Calculations on the (110) surface of Zr2Pt3Si4 (space group Cmce) (5.1 Å film) with SevenNet-l3i5 (machine-learned potential) yield a surface energy of 1.32 J/m2.

With DFT (PBEsol), we obtain for Cu1 Mn1 Sr1 Te3 (space group P21/m) a net moment of 0.67 μB/atom.

Calculations on a neutral S-on-Ag antisite in NaAgGa2S4 (space group I-4) (32-atom cell, from the pure elements) with optPBE-vdW (remark: doubtful: it includes the strain energy of another functional's geometry) yield a defect formation energy of 1.78 eV.

With r2SCAN meta-GGA, we obtain for a Mg atom occupying a Nb lattice site in 2H-NbS2 (space group P63/mmc) (1 in 8) (remark: doubtful: a missing or small moment may come from starting with too little spin, or none) a density of states within about 0.4 eV of the Fermi level of 0.560 states/eV per atom.

With PET-OMAD-S (machine-learned potential), we obtain for the neutral H interstitial in Pb3 S5 Zn2 (space group C2/m) (30-atom cell, from the pure elements) a defect formation energy of 0.46 eV.

Calculations on the (11-20) surface of TiTa2Ru4Al (space group R-3m) (8.7 Å film) with HSE06 hybrid DFT (remark: doubtful: it includes the strain energy of another functional's geometry) yield a surface energy of 2.77 J/m2.

Calculations on Au8 In1 Pd2 Sn1 (space group P-1) with DFT (PBEsol) yield an energy of formation of -0.16 eV/atom.

Calculations on a (010) slab of Co1 Ni2 Ru3 (space group Cm) (7.8 Å film) with DFT (PBEsol) yield a net moment of 0.26 μB/atom.

With DFT (PBEsol), we obtain for a (11-20) slab of Al3 In1 P2 Sb2 (space group P3m1) (10.4 Å film) an ionization energy of 5.00 eV.

With rVV10, we obtain for a Mo atom occupying a Zr lattice site in Hf2 S3 Se3 Zr1 (space group R3) (1 in 4) a net spin moment of the cell of 2.003 μB and a largest spin moment on one atom of 1.479 μB.

With DFT (PBEsol), we obtain for a (001) film of PtPd8Sn2 (about 12 Å thick (on the ordered crystal's own axes)) a density of states within about 0.2 eV of the Fermi level of 0.637 states/eV per atom.

With DFT (PBEsol), we obtain for neutral interstitial Y in Ca1 La9 Y2 (space group P4/mmm) (24-atom cell) a density of states within about 0.4 eV of the Fermi level of 1.309 states/eV per atom.

Calculations on As2 Ga3 In3 Sb4 (space group P3m1) with PBE0 (remark: doubtful) yield a calculated widest gap near the Fermi level of 0.819 eV and a calculated gap between filled and empty levels of 0.819 eV.

Calculations on a (101) slab of Ba5 In4 Mg4 (space group C2/m) (14.1 Å film) with DFT (PBEsol) yield a work function of 2.57 eV.

Calculations on Ta1 W8 (space group I4/mmm) with HSE06 hybrid DFT (remark: doubtful) yield a density of states within about 0.4 eV of the Fermi level of 0.336 states/eV per atom.

Calculations on In1 Np2 Rh2 (space group P4/mbm) with DFT-LDA yield a net moment of 1.33 μB/atom.